{"formula": "HfTa3In8", "sg": "I4/mmm", "xc": "r2SCAN meta-GGA", "remark": "doubtful", "mixing enthalpy with respect to P4/mmm HfIn2 and P4/mmm TaIn2 [meV atom⁻¹]": -2.844}